First-principles data

With r2SCAN, we obtain for the 193Ir Mössbauer spectrum of Mg2IrZn6 [P42/mnm] a ΔE_Q(Ir) of -0.56 mm/s, an Ir-site V_zz of -3.37 ×10²¹ V/m² and a (V_xx − V_yy)/V_zz at the Ir site of 0.66.
With r2SCAN, we obtain for the 197Au Mössbauer spectrum of SrAu2In5 [Immm] a ΔE_Q(Au) of -0.90 mm/s, an Au-site V_zz of -7.85 ×10²¹ V/m² and a (V_xx − V_yy)/V_zz at the Au site of 0.71.
Calculations on the 193Ir Mössbauer spectrum of Ni2IrPd intermetallic [No. 47] with r2SCAN yield a ΔE_Q(Ir) of 1.13 mm/s, an Ir-site V_zz of 7.30 ×10²¹ V/m² and a (V_xx − V_yy)/V_zz at the Ir site of 0.00.
Calculations on the 193Ir Mössbauer spectrum of manganese iron iridium germanide (MnFeIrGe) [No. 31] with r2SCAN yield a ΔE_Q(Ir) of 0.85 mm/s, an Ir-site V_zz of 5.47 ×10²¹ V/m² and a (V_xx − V_yy)/V_zz at the Ir site of 0.20.
Calculations on the 197Au Mössbauer spectrum of YSc2Au2 intermetallic [No. 127] with r2SCAN yield a ΔE_Q(Au) of 2.63 mm/s, an Au-site V_zz of 21.8 ×10²¹ V/m² and a (V_xx − V_yy)/V_zz at the Au site of 0.94.
Calculations on the 197Au Mössbauer spectrum of AuSn2GeTe4 [No. 10] with r2SCAN+rVV10 yield a ΔE_Q(Au) of 0.32 mm/s, an Au-site V_zz of 2.87 ×10²¹ V/m² and a (V_xx − V_yy)/V_zz at the Au site of 0.59.
With r2SCAN, we obtain for the 197Au Mössbauer spectrum of Sr2Pt2Au intermetallic [No. 71] a ΔE_Q(Au) of 3.73 mm/s, an Au-site V_zz of 31.9 ×10²¹ V/m² and a (V_xx − V_yy)/V_zz at the Au site of 0.81.
With r2SCAN, we obtain for the 197Au Mössbauer spectrum of AgAuZn [P-6m2] a ΔE_Q(Au) of -0.42 mm/s, an Au-site V_zz of -3.99 ×10²¹ V/m² and a (V_xx − V_yy)/V_zz at the Au site of 0.00.
With r2SCAN, we obtain for the 197Au Mössbauer spectrum of CaAuIn5 intermetallic [No. 123] a ΔE_Q(Au) of 0.29 mm/s, an Au-site V_zz of 2.75 ×10²¹ V/m² and a (V_xx − V_yy)/V_zz at the Au site of 0.00.
Calculations on the 197Au Mössbauer spectrum of potassium gold telluride (K3AuTe) [No. 63] with r2SCAN+rVV10 yield a ΔE_Q(Au) of 0.18 mm/s, an Au-site V_zz of 1.73 ×10²¹ V/m² and a (V_xx − V_yy)/V_zz at the Au site of 0.12.
Calculations on the 197Au Mössbauer spectrum of barium lanthanum gold silicide (BaLaAuSi3) [No. 69] with r2SCAN yield a ΔE_Q(Au) of 4.22 mm/s, an Au-site V_zz of 39.7 ×10²¹ V/m² and a (V_xx − V_yy)/V_zz at the Au site of 0.15.
Calculations on the 197Au Mössbauer spectrum of Nb3Mo2Au intermetallic [No. 123] with r2SCAN yield a ΔE_Q(Au) of -1.54 mm/s, an Au-site V_zz of -14.5 ×10²¹ V/m² and a (V_xx − V_yy)/V_zz at the Au site of 0.00.
Calculations on the 197Au Mössbauer spectrum of yttrium gold telluride (YAuTe2) [No. 38] with r2SCAN+rVV10 yield a ΔE_Q(Au) of 0.24 mm/s, an Au-site V_zz of 2.19 ×10²¹ V/m² and a (V_xx − V_yy)/V_zz at the Au site of 0.39.
With r2SCAN+rVV10, we obtain for the 197Au Mössbauer spectrum of calcium gold arsenide (Ca8AuAs5) [No. 82] a ΔE_Q(Au) of -0.39 mm/s, an Au-site V_zz of -3.71 ×10²¹ V/m² and a (V_xx − V_yy)/V_zz at the Au site of 0.00.
Calculations on the 193Ir Mössbauer spectrum of thallium iridium fluoride (Tl2IrF6) [No. 139] with r2SCAN yield a ΔE_Q(Ir) of -6.34 mm/s, an Ir-site V_zz of -41.1 ×10²¹ V/m² and a (V_xx − V_yy)/V_zz at the Ir site of 0.00.
Calculations on the 197Au Mössbauer spectrum of Ca8AuGa2 intermetallic [No. 12] with r2SCAN yield a ΔE_Q(Au) of 1.18 mm/s, an Au-site V_zz of 10.7 ×10²¹ V/m² and a (V_xx − V_yy)/V_zz at the Au site of 0.47.